Relaxed structures from a DFT study of an O vacancy near the interface of amorphous Al2O3 on ZnO(11-20)

They can include metastable forms and reference structures, such as a clean host or a free molecule. Learned potentials proposed many of the starting structures, and made any amorphous part.

A periodic cell (Al100O277Zn128, charge +1, net moment 1 μB), relaxed in HSE06:
505
Lattice="11.2082 10.4233 0 -11.2082 10.4233 0 0 0 24.4161" pbc="T T T"
Zn 7.511 13.14 0.249
Zn -3.668 13.098 0.264
O 3.939 7.148 0.515
O -7.28 7.167 0.488
O -1.498 1.723 0.567
Zn 3.825 5.149 0.608
O -3.667 10.045 0.57
O 7.565 10.032 0.591
Zn -1.676 10.199 0.597
Zn 9.56 10.194 0.552
O -1.602 12.163 0.595
Zn 3.824 15.585 0.628
O -3.668 4.621 0.698
O 1.859 4.619 0.742
O -3.648 15.021 0.674
O 1.856 15.053 0.748
Zn 1.865 2.621 0.779
O -1.748 7.271 0.836
Zn -3.587 7.929 0.803
Zn 1.988 7.902 0.762
Zn 7.636 7.922 0.821
O -9.222 9.826 0.775
O 2 9.804 0.789
O -7.431 12.496 0.809
Zn 1.849 13.045 0.793
O -1.733 17.71 0.801
Zn 1.987 18.351 0.762
Zn -1.908 5.247 0.934
Zn -7.473 10.49 0.898
Zn 3.739 10.492 0.942
O 3.772 12.503 0.869
Zn -1.897 15.675 0.912
Zn -0.855 2.521 2.245
Zn -6.383 7.81 2.244
O -4.496 12.503 2.18
O 6.727 12.512 2.188
Zn -0.867 12.946 2.249
Zn -4.566 15.614 2.23
O 4.73 4.642 2.271
Zn -4.571 5.209 2.26
O -4.529 7.209 2.344
O 6.684 7.191 2.344
Zn 4.831 7.804 2.255
O -6.344 9.799 2.304
O -0.824 9.772 2.332
O 4.88 9.795 2.334
O 10.386 9.768 2.305
Zn -10.175 10.407 2.33
Zn 1.036 10.397 2.337
Zn -4.489 10.548 2.286
Zn 6.729 10.557 2.296
O -0.804 14.947 2.349
O 4.729 15.078 2.29
O 1.045 1.972 2.377
O -0.804 4.521 2.358
O 1.121 7.182 2.421
Zn -0.733 7.818 2.422
O 1.028 12.387 2.388
Zn -6.338 13.099 2.372
Zn 4.884 13.112 2.403
O 1.126 17.604 2.409
Zn -0.728 18.238 2.402
Zn 1.032 5.23 2.458
Zn 1.03 15.651 2.473
Zn -3.597 13.042 3.842
O -1.728 1.963 3.915
O -3.618 4.6 3.919
Zn 3.876 5.227 3.942
O -7.293 7.209 3.896
O 3.914 7.205 3.902
O -3.593 9.794 3.879
O 7.616 9.793 3.889
Zn -7.299 10.406 3.937
Zn 9.482 10.408 3.92
O -7.302 12.392 3.932
O -1.738 12.387 3.919
Zn 7.622 13.051 3.853
O -3.624 15.016 3.902
Zn 2.03 2.577 3.972
O 2.023 4.558 3.995
Zn -1.743 5.173 3.989
O -1.717 7.154 3.992
Zn -3.583 7.808 3.956
Zn 2.049 7.835 4.013
Zn 7.624 7.805 3.95
O -9.174 9.807 3.951
O 2.036 9.806 3.967
Zn -1.726 10.409 3.952
Zn 3.911 10.406 3.959
O 3.914 12.392 3.954
Zn 2.034 12.991 3.969
O 2.029 14.974 3.994
Zn -1.751 15.589 3.976
Zn 3.877 15.655 3.962
O -1.718 17.572 3.969
Zn 2.051 18.261 4.002
Zn -0.771 2.573 5.524
Zn -6.358 7.796 5.539
Zn 4.84 7.795 5.545
O -6.352 9.772 5.534
O 10.441 9.758 5.527
Zn -4.485 10.402 5.527
Zn 6.715 10.407 5.529
O -4.496 12.384 5.499
O 6.725 12.388 5.514
Zn -6.362 13.012 5.546
Zn -0.77 12.985 5.523
Zn -4.518 15.614 5.529
O 1.1 1.956 5.597
O -0.772 4.55 5.586
O 4.817 4.571 5.551
Zn -4.508 5.196 5.552
Zn 1.095 5.182 5.618
O -4.495 7.175 5.588
O 1.112 7.162 5.618
O 6.704 7.17 5.576
Zn -0.761 7.784 5.588
O -0.77 9.765 5.564
O 4.851 9.772 5.561
Zn -10.111 10.401 5.562
Zn 1.096 10.394 5.583
O 1.101 12.372 5.588
Zn 4.857 13.015 5.565
O -0.768 14.966 5.566
O 4.828 14.996 5.563
Zn 1.096 15.597 5.613
O 1.109 17.579 5.601
Zn -0.763 18.2 5.564
O -3.54 9.754 7.139
Zn -7.28 10.39 7.143
Zn 9.523 10.379 7.141
Zn -3.545 12.978 7.11
Zn 7.665 12.989 7.133
O -3.564 14.96 7.135
O -1.673 1.933 7.175
Zn 2.054 2.573 7.201
O -3.559 4.544 7.16
O 2.038 4.55 7.234
Zn -1.688 5.166 7.214
Zn 3.903 5.179 7.182
O -1.676 7.144 7.215
O -7.278 7.156 7.177
O 3.921 7.157 7.183
Zn -3.543 7.778 7.196
Zn 2.05 7.777 7.23
Zn 7.652 7.78 7.174
O -9.147 9.756 7.159
O 2.046 9.756 7.194
O 7.657 9.758 7.15
Zn -1.674 10.368 7.208
Zn 3.912 10.388 7.167
O -1.679 12.349 7.163
O -7.285 12.373 7.171
O 3.934 12.37 7.185
Zn 2.062 12.986 7.183
O 2.052 14.965 7.218
Zn -1.692 15.568 7.189
Zn 3.916 15.599 7.198
O -1.694 17.552 7.189
Zn 2.062 18.201 7.198
O -6.312 9.748 8.736
Zn -4.493 15.588 8.732
O -0.715 20.141 8.749
Zn -0.715 2.562 8.758
O -0.749 4.53 8.843
O 4.846 4.552 8.815
Zn -4.487 5.172 8.764
O 6.737 7.146 8.831
Zn -6.317 7.774 8.775
Zn -0.726 7.759 8.811
Zn 4.863 7.777 8.787
O -0.746 9.737 8.848
O 4.864 9.752 8.778
Zn -10.065 10.393 8.762
Zn -4.441 10.359 8.77
Zn 1.116 10.368 8.809
Zn 6.726 10.374 8.765
O -4.451 12.343 8.758
O 1.149 12.353 8.825
O 6.764 12.352 8.791
Zn -0.727 12.941 8.761
Zn -6.307 12.996 8.751
Zn 4.897 12.995 8.776
O -0.738 14.928 8.81
O 4.85 14.973 8.833
Zn 1.132 15.556 8.843
O 1.141 17.542 8.842
Zn -0.72 18.16 8.757
O 1.158 1.948 8.868
Zn 1.123 5.153 8.867
O -4.451 7.148 8.854
O 1.148 7.136 8.885
O -9.082 9.718 10.32
Zn -7.227 10.397 10.324
Zn 9.555 10.351 10.31
Zn -3.489 12.939 10.335
O -3.545 14.929 10.322
O -1.617 1.893 10.421
O -3.557 4.525 10.364
Zn 3.925 5.152 10.434
O -7.204 7.131 10.425
O -1.647 7.107 10.43
O 3.991 7.13 10.447
Zn 7.704 7.76 10.395
O -3.514 9.719 10.384
O 2.058 9.724 10.406
O 7.701 9.729 10.376
Zn 3.911 10.388 10.366
O -1.63 12.275 10.4
O -7.182 12.382 10.403
O 3.995 12.376 10.413
Zn 2.127 12.976 10.392
Zn 7.712 12.979 10.376
Zn -1.67 15.494 10.424
O -1.651 17.5 10.414
Zn 2.157 18.176 10.377
Zn 2.165 2.574 10.451
O 2.05 4.558 10.511
Zn -1.682 5.121 10.475
Zn -3.516 7.749 10.464
Zn 2.115 7.756 10.465
Zn -1.631 10.273 10.533
O 2.058 14.962 10.488
Zn 3.94 15.576 10.467
Zn -0.486 2.477 11.898
O 4.931 9.727 11.931
O -6.26 9.763 11.921
Zn -0.628 18.115 11.898
Zn -4.432 5.125 12.03
Zn -9.85 10.304 12.012
Zn -0.633 12.829 11.96
Zn -4.416 15.526 11.967
O -0.585 20.122 11.966
O 1.341 1.824 12.135
O -0.691 4.396 12.084
Zn -0.73 7.634 12.075
Zn 4.914 7.736 12.073
Zn -6.339 7.756 12.084
Zn 1.192 10.227 12.119
Zn -4.371 10.29 12.079
Zn 6.792 10.269 12.056
O 1.247 12.235 12.053
O 6.768 12.293 12.07
O -4.362 12.353 12.062
Zn -6.294 12.938 12.074
Zn 4.858 12.986 12.081
O -0.699 14.837 12.067
O -6.303 14.97 12.124
O 1.239 17.582 12.142
Zn 1.172 5.125 12.235
O 6.854 7.108 12.202
O -0.694 9.621 12.222
O 4.873 14.991 12.168
Zn 1.187 15.518 12.193
O -4.474 7.108 12.261
O 1.236 7.182 12.26
O -3.226 4.168 13.173
O -1.974 6.541 13.213
O -3.138 9.306 13.226
O 8.207 9.331 13.191
O -8.536 9.422 13.207
O 2.663 9.445 13.231
O -3.156 14.72 13.179
O 2.461 4.184 13.427
O 3.771 6.805 13.421
Al 9.678 10.244 13.361
O -7.455 12.047 13.381
O -1.869 12.046 13.416
O 3.692 12.035 13.359
O 9.276 12.01 13.354
Al 7.713 12.916 13.446
Al -3.399 12.992 13.447
O 2.468 14.578 13.42
O 3.699 17.24 13.412
Al -7.037 10.337 13.485
Al 4.161 10.338 13.508
Al 2.117 12.815 13.539
O -1.665 17.268 13.527
Al 2.217 18.202 13.527
Al -1.558 4.853 13.649
Al 3.996 5.05 13.622
Al -3.339 7.596 13.582
Al 7.882 7.633 13.56
Al 2.309 7.788 13.598
Al -1.466 15.265 13.663
Al 3.965 15.487 13.721
Al 2.202 2.394 13.797
Al -1.604 9.954 13.921
O 0.255 15.889 14.311
O 0.561 2.823 14.361
O 0.198 5.543 14.356
O 5.584 10.004 14.415
O 0.665 13.26 14.434
O -5.67 10.028 14.463
O 10.876 10.603 14.577
O -0.105 10.697 14.624
Al -0.866 1.982 14.827
O -4.421 12.493 14.788
O 1 18.587 14.835
O -1.259 8.364 14.855
O 6.931 12.342 14.91
Al -0.773 12.378 14.858
O 4.906 14.539 14.883
O -6.277 14.731 14.915
Al -0.337 17.413 14.897
O -1.687 3.705 15.067
Al -0.052 7.082 15.146
O 1.37 8.134 15.101
O -1.665 14.132 15.062
O 7.364 7.352 15.185
Al 1.256 4.339 15.294
O -3.654 7.336 15.331
Al 1.347 14.777 15.334
Al -4.404 10.743 15.368
O -2.63 10.48 15.528
Al 6.795 10.596 15.461
O -8.925 10.839 15.615
O 2.857 15.99 15.628
O 2.508 2.987 15.746
O 2.7 5.541 15.736
Al -10.337 9.856 15.651
Al 1.004 9.878 15.73
O 8.437 9.86 15.838
O 2.414 10.84 15.776
Al -5.122 13.655 15.935
Al 6.163 13.593 15.978
O 2.394 13.533 16.189
Al 3.738 4.167 16.301
O -4.371 4.848 16.264
O -6.213 7.661 16.338
O 4.839 7.72 16.304
Al -2.206 7.812 16.287
Al 3.81 14.534 16.334
O -1.257 17.575 16.286
Al -4.839 6.54 16.41
Al 6.222 6.564 16.38
O -1.234 1.788 16.545
Al 8.498 8.065 16.517
O -4.355 15.296 16.456
O -0.888 6.657 16.634
O -1.01 12.311 16.636
Al -1.281 3.566 16.795
Al -8.113 11.906 16.806
Al -1.195 14.068 16.756
O 0.243 15.086 16.789
O 0.333 4.332 16.873
O 4.675 13.025 16.929
O -6.598 13.104 16.911
Al 3.411 6.753 16.997
O -4.902 10.431 17.031
Al 3.118 11.945 16.956
Al 3.504 17.133 17.003
O 6.286 10.499 17.132
Al -1.716 10.665 17.091
O -0.111 9.751 17.226
Al 9.459 10.601 17.19
O -0.08 20.237 17.176
O -4.005 12.981 17.296
O 7.245 13.193 17.404
O 4.538 5.391 17.491
O 4.502 15.733 17.549
Al -6.195 9.117 17.593
O 1.724 6.833 17.75
O 7.207 7.332 17.661
O -2.505 8.794 17.68
Al 5.011 9.097 17.705
O -7.36 10.439 17.744
O 1.789 17.218 17.703
Al -3.814 4.586 17.939
O 3.897 10.446 17.904
Al -3.774 14.59 17.934
Al 0.176 5.91 17.988
O -4.006 6.582 18.002
O -2.037 4.447 18.147
O 9.055 8.907 18.1
Al 0.357 16.279 18.128
O -2.051 14.759 18.153
Al -4.213 11.53 18.256
Al 6.951 11.719 18.286
O -7.325 7.896 18.418
O -9.09 12.014 18.389
O 3.913 7.846 18.491
O -2.529 11.137 18.623
O 2.157 11.992 18.569
O 8.613 11.241 18.663
O 2.773 4.135 18.84
Al -0.297 19.391 18.776
Al -3.623 8.09 18.869
Al -0.108 9.017 18.871
Al 4.489 4.482 19.035
Al 7.63 8.373 19.02
O 2.779 14.544 19.025
Al 1.308 3.043 19.081
O -0.54 7.297 19.127
O -5.067 9.127 19.116
Al -8.456 10.514 19.119
Al 4.502 14.909 19.128
O -0.496 17.593 19.086
Al 2.351 18.091 19.148
Al 2.367 7.642 19.181
O -9.67 9.209 19.248
O -4.952 14.533 19.237
O -0.37 2.399 19.307
O 1.623 9.218 19.34
O 6.122 9.24 19.252
Al 2.831 10.524 19.268
Al 1.345 13.405 19.271
O 6.264 14.626 19.282
O 0.391 4.748 19.396
O 0.372 15.053 19.406
O -0.335 12.74 19.476
Al -1.245 3.969 19.739
Al -1.261 14.291 19.762
O -4.955 11.85 19.918
O 6.255 11.968 19.994
Al -1.545 11.624 20.134
Al 9.677 11.711 20.096
O -0.844 9.904 20.21
O 10.372 9.954 20.193
O -2.551 2.814 20.34
O -2.613 13.143 20.286
Al -5.539 10.22 20.448
O 2.161 6.622 20.503
O -3.075 7.728 20.492
O 8.13 7.672 20.523
O 2.155 17.025 20.461
O -7.345 10.274 20.586
Al 5.696 10.342 20.559
Al -4.274 13.491 20.568
Al 6.989 13.596 20.562
Al -1.425 17.304 20.622
Al 2.299 4.795 20.664
Al -1.423 6.974 20.659
O 3.903 10.311 20.727
O 1.748 3.031 20.846
O 4.176 4.724 20.767
Al 2.392 15.2 20.776
O -1.721 5.243 20.91
O 4.227 15.145 20.869
O -1.761 15.589 20.892
O 1.766 13.465 21.013
O -0.2 17.969 21.735
O -4.304 4.404 21.848
O -0.177 7.656 21.77
O -4.597 9.629 21.815
O -4.363 14.764 21.807
O 6.665 9.658 21.871
Al -0.34 20.392 21.93
O -1.05 1.214 21.953
Al -0.339 9.869 21.975
O 1.367 10.541 22.049
O -9.836 10.592 22.015
O -1.114 11.532 21.995
Al 5.263 5.063 22.1
O -5.754 6.834 22.148
O 5.45 6.819 22.148
Al -4.116 7.776 22.113
Al 7.09 7.753 22.143
Al 1.586 17.522 22.118
Al 1.645 1.969 22.189
Al 1.594 7.076 22.157
Al 5.318 15.499 22.178
Al -8.088 10.106 22.297
Al 1.63 12.327 22.282
O 1.814 5.252 22.359
Al 3.119 10.078 22.393
O 1.866 15.726 22.415
Al -2.538 4.945 22.516
O 2.932 8.242 22.546
O -8.286 8.269 22.485
Al -2.566 15.333 22.513
O -7.903 11.992 22.673
O -2.722 6.798 22.77
O 3.284 11.953 22.783
O -2.744 17.167 22.782
O -2.423 3.3 23.122
O -2.423 13.69 23.073
Al -1.079 2.282 23.369
Al -6.645 7.923 23.385
Al 4.576 7.899 23.416
Al -1.111 12.646 23.381
O -1.059 19.638 23.374
O 0.684 2.781 23.481
O -1.047 9.2 23.468
O -6.709 9.802 23.529
O -6.606 14.575 23.483
O 4.643 14.567 23.539
Al -1 17.78 23.512
O -0.913 5.315 23.588
Al -0.988 7.352 23.564
O 4.521 9.776 23.589
Al 6.361 10.14 23.628
Al -4.861 10.151 23.586
O -5.09 11.982 23.593
O 6.112 11.974 23.642
Al -6.658 12.8 23.643
O 0.646 13.075 23.555
O -0.895 15.725 23.58
Al 4.546 12.793 23.702
Al 0.835 5.061 23.766
O -4.831 8.246 23.792
O 6.387 8.219 23.81
Al 0.849 15.587 23.803
O 0.867 6.969 23.907
O 0.856 17.451 23.896
